Task: estimate the vdW-DF result for a (100) slab of ordered SrZr0.5Ti0.5O3 (I4/m, tetragonal) (11.2-Å-thick slab).
Answer: electron affinity 2.91 eV

Task: estimate the DFT-LDA result for a (11-20) slab of Cd3S2Se (P3m1, trigonal) (6.4-Å-thick slab).
Answer: electron affinity 4.54 eV

Task: estimate the GGA-PBE result for a (110) slab of CdO (F-43m, cubic) (9.1-Å-thick slab).
Answer: electron affinity 5.12 eV

Q: What does HSE06@PBE give for a sheet of Sn4SSe2Te (Pm) (1 layer)?
A: The electron affinity is 3.26 eV.

Task: estimate the HSE06@PBE result for a (11-20) slab of wurtzite GaAs (P6_3mc, hexagonal) (6.0-Å-thick slab).
Answer: electron affinity 4.24 eV
Experiment gives GaAs (cubic, F-43m) an electron affinity of 4.07 eV.

Task: estimate the GGA-PBE result for a (010) slab of Si2GeN4 (P2_1/m, monoclinic) (5.9-Å-thick slab).
Answer: electron affinity 4.48 eV

Task: estimate the r2SCAN meta-GGA result for a (110) slab of ReMoS2Te2 (Imm2, orthorhombic) (10.1-Å-thick slab).
Answer: electron affinity 4.57 eV

Task: estimate the r²SCAN+rVV10 result for an ultrathin sheet of GeBiSbTe4 (R3m, rhombohedral) (number of layers: 2) (remark: doubtful).
Answer: electron affinity 5.23 eV

Q: What does r2SCAN meta-GGA give for the (100) surface of Sr2MgWO6 (I4/m) (11.0 Å film)?
A: The electron affinity is 3.41 eV.

Q: What does rev-vdW-DF2 give for the (001) surface of Na3AsS4 (P-421c) (14.4 Å film)?
A: The electron affinity is 4.44 eV.

Q: What does HSE06@PBE give for an ultrathin sheet of MoO2Br2 (Cc, monoclinic) (1L nanosheet)?
A: The electron affinity is 5.29 eV.

Q: What does GGA-PBE give for a (010) slab of ordered PbS0.5Te0.5 (C2/m, monoclinic) (17.6-Å-thick slab)?
A: The electron affinity is 3.80 eV.

Q: What does PW91 give for an ultrathin sheet of ordered GeTe0.75Se0.25?
A: The electron affinity is 3.43 eV.

Task: estimate the GGA-PBE result for a (11-20) slab of ordered Mg0.5Hg0.5Se0.5Te0.5 (R3m, rhombohedral) (6.7-Å-thick slab).
Answer: electron affinity 3.83 eV

Q: What does PBEsol+D3(BJ) give for an ultrathin sheet of Sn2GeSe6 (P-31m, trigonal) (1L nanosheet)?
A: The electron affinity is 5.33 eV.

Q: What does GGA-PBE give for the (11-20) surface of 4H-ZnS (P63mc) (9.6 Å film)?
A: The electron affinity is 3.67 eV.
Experiment gives ZnS (phase not stated) an electron affinity of 3.9 eV (300 K).

Task: estimate the r²SCAN+D3(BJ) result for a sheet of In2TeSe (P3m1) (2 layers).
Answer: electron affinity 4.23 eV

Task: estimate the PW91 result for the (001) surface of ScLuO3 (C2/m) (5.9 Å film).
Answer: electron affinity 2.30 eV

Task: estimate the GGA-PBEsol result for the (11-20) surface of Cd2SSe (P3m1) (8.4 Å film).
Answer: electron affinity 4.26 eV

Q: What does TPSS give for a (110) slab of α-CsCl (Pm-3m, cubic) (5.8-Å-thick slab)?
A: The electron affinity is 0.85 eV.

Q: What does GGA-PBEsol give for a (11-20) slab of wurtzite InSb (9.2-Å-thick slab)?
A: The electron affinity is 3.79 eV.
As measured, InSb (F-43m) has an electron affinity of 4.6 eV.

Q: What does r2SCAN meta-GGA give for an iodine substitutional on sulfur (I_S) (next to 1 Pt and 2 Zr) in a sheet of PtZrS2Se2 (25% I-doped) (remark: doubtful)?
A: The electron affinity is 5.33 eV.

Task: estimate the rVV10 result for the (110) surface of chalcopyrite CuGaS2 (I-42d) (9.5 Å film).
Answer: electron affinity 4.37 eV

Q: What does revPBE give for a (11-20) slab of 3R-InCuO2 (8.3-Å-thick slab)?
A: The electron affinity is 3.90 eV.